Simulation summary

At the DFT-LDA level, Al₂Co₂MoNi (space group I4mm) (remark: doubtful: it includes the strain energy of another functional's geometry) shows an excess enthalpy over a mechanical mixture of P4/mmm MoNi₃Al₂ and P4/mmm MoCo₃Al₂ of 12.97 meV/atom.